{"compound": "GaZn2Ru4Ge", "space_group": "P4/mmm, tetragonal", "method": "r2SCAN", "V/N [Å3/atom]": 13.4}